{"formula": "SrMgAg2Ga2", "case": "(10-10) film, about 12 Å thick, with Zn for the outermost Ag", "xc": "DFT-PBEsol", "remark": "doubtful", "density of states within about 0.2 eV of the Fermi level [states/eV per atom]": 0.358}
{"formula": "Zr₃Au₂Zn₄", "case": "thin (001)-oriented layer, ~14 Å thick ({10-11} of the parent hexagonal lattice), outermost Zn replaced by Mg", "xc": "DFT-PBEsol", "density of states within about 0.2 eV of the Fermi level [states/eV per atom]": 0.586}
{"formula": "Hf₆PtSe₂", "sg": "P6̄2m", "case": "(101̄0) surface, slab thickness = 6.4 Å", "xc": "r²SCAN+SOC", "density of states within about 0.2 eV of the Fermi level [states/eV per atom]": 0.951}
{"formula": "Rh3GeBi2", "sg": "Cmc21", "case": "(010) surface, 10.1 Å film", "xc": "r²SCAN+D3(BJ)", "remark": "doubtful: the cell, or its vacuum, may be too small for this result", "density of states within about 0.2 eV of the Fermi level [states/eV per atom]": 0.480}
{"formula": "Ca2CuFeO3Se", "sg": "P4/nmm", "case": "(100) surface, 9.5 Å film", "xc": "DFT-PBEsol", "density of states within about 0.2 eV of the Fermi level [states/eV per atom]": 0.269, "spin polarisation near the Fermi level [%]": -53.26, "largest spin moment on one atom [μB]": 3.519}
{"formula": "LaHg2", "sg": "P6/mmm", "case": "(11-20) surface, 5.0 Å film", "xc": "rev-vdW-DF2", "density of states within about 0.2 eV of the Fermi level [states/eV per atom]": 1.337}
{"formula": "YHfN2", "sg": "R-3m", "case": "(11-20) surface, 9.8 Å film", "xc": "DFT-PBEsol", "remark": "doubtful", "density of states within about 0.2 eV of the Fermi level [states/eV per atom]": 0.430}
{"formula": "Ta₅Nb₄Pt", "sg": "P4/mmm", "case": "(101) surface, slab thickness = 9.6 Å", "xc": "DFT-HSE06", "density of states within about 0.2 eV of the Fermi level [states/eV per atom]": 0.722}
{"formula": "BaIrNiSi₂", "sg": "I4̄m2", "case": "(100) surface, slab thickness = 6.0 Å", "xc": "DFT-r2SCAN", "density of states within about 0.2 eV of the Fermi level [states/eV per atom]": 0.493}
{"formula": "Au₃Ag₂In₂", "sg": "C2/m", "case": "(001) surface, slab thickness = 13.2 Å", "xc": "DFT-r2SCAN", "density of states within about 0.2 eV of the Fermi level [states/eV per atom]": 0.291}
{"formula": "Mg3IrAu2", "sg": "P4/mmm", "case": "(110) surface, 8.8 Å film", "xc": "r²SCAN+SOC", "remark": "doubtful", "density of states within about 0.2 eV of the Fermi level [states/eV per atom]": 0.437}
{"formula": "Pd₂NiSn₄", "sg": "R3̄m", "xc": "TM", "density of states within about 0.2 eV of the Fermi level [states/eV per atom]": 0.371}